Calculated properties

According to r2SCAN, an O atom (bonded to 3 In; 1.92 Å from the defect) at interstitial H (charge -1; as a hydroxyl; nearest metals In at 2.7 Å, In at 2.8 Å, In at 2.9 Å, In at 3.0 Å and In at 3.1 Å) in amorphous In$_{2}$O$_{3}$ (remark: such values missed their lab check; a learned potential made the glass; it may ionize in a larger cell; metals trap two of the electrons, and in HSE06 such forms are almost never as stable as charge +1) has a C_Q(¹⁷O) of 4.84 MHz and a η$_{Q}$ of 0.24.

According to RPBE//rev-vdW-DF2, c-[C(CH$_{3}$)(O)CHCHCHCH]* → CH$_{3}$C(O)CHCHCHCH* on Rh(211) has a forward barrier E$_{a}$,fwd, referenced to the adsorbed reactant of 0.87 eV.

At the ωB97M-V/C-PCM//B3LYP-D4 level, the breaking of the Si-O bond in a cluster model of SiO$_{2}$, Si(OH)F$_{2}$-OSiH$_{3}$, on reaction with F⁻ in the aqueous phase (1 further explicit water, etchant at 1 mol/L, associative path) (remark: this method missed its lab check; with so few waters the separated reactants lie too high, so the etchant seems too reactive) shows a free energy of activation ΔG$_{act}$ (25 °C, max. rise from reactants or any prior minimum) of 79.4 kJ mol⁻¹ and a log10(k$_{Eyring}$/s⁻¹) per bond at 25 °C with 1 mol/L etchant of -1.1.

According to r²SCAN+rVV10, a substrate-free SnO$_{2}$ film (tetragonal rutile, P42/mnm) with (100) orientation and 6 layers of cations (2×1 surface unit cell, area 30 Å², HF adsorbed on both sides, 2 on each) (remark: not checked against measurements) has a surface energy per unit area (mean of both faces, relative to the crystal and free HF at 0 K) of -0.52 J/m², an E$_{rel}$ (refs. bulk P42/mnm rutile and free HF, 0 K) of -165.7 meV per cation and a ΔE$_{ads}$ per HF vs. the bare slab (exothermic if negative) of -2.092 eV.

At the r²SCAN-D4//ωB97X-D3(BJ) level, the gas-phase dissociative ionization e⁻ + GaMe2(OEt) → GaMe2 + OEt⁺ (rearranged) + 2 e⁻ (remark: not checked against measurements) shows a thermodynamic threshold energy at 0 K of 10.27 eV.

At the PBEsol on HSE06 geometries level, interstitial C in diamond cubic Si [Fd-3m] (charge +1, spin 1/2, about C2v symmetry, nucleus: Si with 4 Si at 2.34 to 2.36 Å, 5.32 Å from the atom with the most spin, mean of 4 alike) (remark: another electronic state than HSE06's) shows a spin density integrated over the atom's Voronoi cell of 0.009 electrons.

At the r²SCAN+rVV10 level, single Cr atom on a freestanding hexagonal-phase SiO$_{2}$ bilayer, pristine (initial adsorption site, periodic layer of 84 atoms per supercell) shows an absolute HOMO level on the vacuum scale, atom side of -3.84 eV and an ε$_{LUMO}$ relative to E$_{vac}$ on the atom's side of -2.53 eV.

According to r²SCAN+rVV10, one Zr atom on suspended single-layer 1H-MoS$_{2}$ with two vertically aligned S vacancies, one per face (initial adsorption site, periodic layer of 79 atoms per supercell) has an absolute HOMO level on the vacuum scale, atom side of -5.50 eV and an ε$_{LUMO}$ relative to E$_{vac}$ on the atom's side of -4.29 eV.

At the ωB97M-V//ωB97X-D3(BJ) level, the gas-phase oxygen transfer MoO2(acac)2 + CO → MoO(acac)2 + CO2 (acac: acetylacetonate) (remark: this method missed its lab check on transition metals' reaction enthalpies) shows a heat of reaction ΔH at 298 K of -42.2 kJ mol⁻¹, a reaction Gibbs free energy (T = 100 °C, p = 1 bar) of -41.6 kJ mol⁻¹, a reaction Gibbs free energy (T = 200 °C, p = 1 bar) of -41.2 kJ mol⁻¹, a reaction Gibbs free energy (T = 300 °C, p = 1 bar) of -40.7 kJ mol⁻¹ and a reaction Gibbs free energy (T = 400 °C, p = 1 bar) of -40.2 kJ mol⁻¹.

At the rev-vdW-DF2 level, SiHI on a NiSi(010) surface terminated by both Ni and Si atoms (indexed with b < a < c) shows a shortest Si(adsorbate)–Si(surface) bond length of 2.34 Å, a shortest I–Ni bond length between adsorbate and surface of 2.69 Å, a Si–H bond length in the adsorbate of 1.50 Å and a Si–I bond length in the adsorbate of 2.57 Å.

According to r²SCAN ΔSCF on r²SCAN+rVV10 geometries, a Cl atom (in Cl3Si; bonded to Si; Cl-Si 2.04 Å) of reacted SiCl4 (split into Cl3Si (on F) and Cl (on Al)) on F/AlN(0001) at θ = 0.75 F per surface Al (adsorption density 1.00 nm⁻²) (remark: not checked against measurements; the slab has an unscreened polarization field; other products may be lower) has a Cl 2p3/2 XPS chemical shift referenced to the Cl atom bonded to Si in the free SiCl$_{4}$ molecule of 0.37 eV, an initial-state contribution to the Cl 2p3/2 core-level shift relative to Cl bonded to Si in gas-phase SiCl$_{4}$ of 1.60 eV and a final-state contribution to the Cl 2p3/2 core-level shift relative to Cl bonded to Si in gas-phase SiCl$_{4}$ of -1.23 eV.

According to PBE0-D3(BJ), the gas-phase reaction Rh(acac)(chd) → Rh(acac) + chd (acac: acetylacetonato, chd: 1,3-cyclohexadiene) (remark: not checked against measurements; a ground state's spin is unsure) has an enthalpy of bond dissociation at 298 K of 308.4 kJ mol⁻¹ and an entropy change of the reaction at 298 K and 1 bar of 195 J/(mol K).